DFT results

r2SCAN predicts that F3 Lu1 (space group #221) has a V/N of 19.4 A^3/atom. r2SCAN+rVV10 predicts that Au2 Ge1 Se4 Sr1 (space group #23) has a V/N of 26.4 A^3/atom. PBEsol predicts that Ca1 Ga2 Pt2 (space group #139) has a V/N of 18.7 A^3/atom. PBEsol predicts that Bi3 La1 O4 S2 (space group #38) has a V/N of 17.7 A^3/atom. r2SCAN predicts that Au1 Cs1 Na1 (space group #63) has a V/N of 47.6 A^3/atom. r2SCAN+rVV10 predicts that Ag1 Br4 K1 Na2 (space group #119) has a V/N of 27.4 A^3/atom. HSE06 gives Ag1 K1 (space group #225) a V/N of 44.6 A^3/atom. r2SCAN predicts that Ca5 Ge1 Ru2 (space group #140) has a V/N of 26.4 A^3/atom.